First-principles data

Formula & Space group & Case & Method & Result \\
\hline
In5PAsSb3 & Imm2 & neutral In vacancy (site 3 of 5), 30-atom cell, from the pure elements & PBEsol & ΔE_f 2.1 eV \\
Al₆Ge₅ & No. 167 & Cl substituting for Al, substituted fraction x = 1/24 & r²SCAN & substitution energy E_sub 0.3 eV \\
TaTi4Tl3 & Cmmm & - & PET-OMat-S (machine-learned potential) & ΔE_f 0.1 eV atom⁻¹ \\
BaMgAu2Zn & C2 & - & PBEsol & ΔE_f -0.5 eV atom⁻¹ \\
Ta3Nb5As3P5 & Cm & neutral phosphorus on the arsenic site (PAs) (site 2 of 3), 32-site supercell & r²SCAN & near-Fermi-level density of states (DOS, window half-width ≈ 0.4 eV) 0.202 states/eV per atom \\
InS & Pnnm & Te substituting for In, 1 in 16 & r²SCAN & unit-cell edge length a 4.614 Å; lattice constant b 10.72 Å; length of lattice vector c 4.057 Å; mean distance between the dopant and its 4 nearest neighbours 2.830 Å; change in average atomic volume 0.992 % \\
Y6CoBiSb & P-6 & - & r²SCAN & near-Fermi-level density of states (DOS, window half-width ≈ 0.4 eV) 1.083 states/eV per atom; energy of mixing ΔE_mix (reference states: Y6CoBi2 and Y6CoSb2, both in space group P-62m) -0.358 meV per atom \\
SrGeN2 & P2_1/c & neutral nitrogen-site vacancy (VN) (3-fold site), relative to the pure elements, supercell of 32 atoms & PBEsol & ΔE_f 2.2 eV \\